Computed values

SevenNet-0 (machine-learned potential) predicts that AlB2-type yttrium disilicide ([0001]–[11̄00] shear strain: +1.2%) has a lowest optical phonon at the zone centre (negative if imaginary) of -49.45 cm⁻¹.

PBEsol predicts that RuCuZn2 [P4/mmm] has a density of states within about 0.2 eV of the Fermi level of 0.395 states/eV per atom, a mean Fermi velocity of 4.665 10⁵ m/s, a shear modulus (Hill average) of 72.83 GPa, a Young's modulus (Hill average) of 192.3 GPa, an elastic constant C11 of 274.9 GPa and an elastic constant C12 of 97.18 GPa.

PBEsol gives Ba₂Ag₅LaSe₅S [Cm, monoclinic] ((010) in-plane biaxial strain of +1%, no out-of-plane cell relaxation) (remark: doubtful) a mean electronic relative permittivity of 8.409 and a long-wavelength refractive index (mean over directions) of 2.900.

PET-MAD-S 1.6 (machine-learned potential) predicts that Mg₂HfZrPt₄ [P4/mmm, tetragonal] has a shear modulus (Hill average) of 18.52 GPa, a Young's modulus (Hill average) of 53.27 GPa, an elastic constant C11 of 183.4 GPa, an elastic constant C12 of 105.6 GPa, an elastic constant C13 of 139.2 GPa and an elastic constant C33 of 153.5 GPa.

r²SCAN gives LiSrP [P6₃/mmc, hexagonal] a volume of 22.2 Å³/atom.

RS-DDH+SOC predicts that hafnium(IV) silicate [I4₁/amd, tetragonal] (under uniaxial strain of -3% in the [110] direction, other dimensions fixed) has a computed band gap of 8.29 eV. In the lab, unstrained HfSiO4 (amorphous) shows a band gap of 6.0 eV.

rVV10 predicts that InGa₅Se₅S [Cm, monoclinic] (at p = 2 GPa) (remark: without LO-TO splitting) has a top optical phonon of 313 cm-1.

HSE06+D3 predicts that bismuth selenide bromide [P6₃mc, hexagonal] ((0001) in-plane biaxial strain of +1.5%) has a strain normal to the (0001) plane of -1.324 %.

r²SCAN gives CsRbLi2TiSe4 [P2] a hole mass (harmonic mean over directions) of 1.019 m_e.

HSE06 gives YSH [P6̄m2, hexagonal] ((112̄0) in-plane biaxial strain of +0.8%) a computed band gap of 2.60 eV.

r²SCAN gives RbAuSe2 [P4/mbm] a mean electronic relative permittivity of 6.702 and a long-wavelength refractive index (mean over directions) of 2.589.

HSE06 gives B3 beryllium telluride ([110]–[001] shear strain: +4.5%) a computed band gap of 2.47 eV. When unstrained BeTe (zinc blende, F-43m) is measured, the band gap is 2.8 eV (300 K, indirect, optical reflection).

SCAN+rVV10 predicts that Ca₂HfZrSbP₃ [Pm, monoclinic] has a density of states within about 0.2 eV of the Fermi level of 0.153 states/eV per atom.

PET-OMat-S (machine-learned potential) predicts that In₂BiSe [R3̄m, rhombohedral] has an elastic constant C44 of 15.21 GPa, a Poisson's ratio (Hill average) of 0.405, a longitudinal speed of sound in a polycrystal of 2.720 km/s, a transverse speed of sound in a polycrystal of 1.085 km/s and an elastic Debye temperature of 119.4 K.

r²SCAN+D3(BJ) gives H₄SnP₂F₂ [C2/m, monoclinic] a computed smallest direct gap of 1.845 eV.

r²SCAN+SOC predicts that Pb₄S₂SeTe [I4̄m2, tetragonal] (at p = 1.5 GPa) has a volume of 28.5 Å³/atom.